Computed values

Cu-site Mg in amorphous Cu50Zr50, mean over sites; r2SCAN meta-GGA (remark: a learned potential made the glass); Mg magnetic moment 0 μ_B; distance from Mg to its nearest neighbor 2.50 Å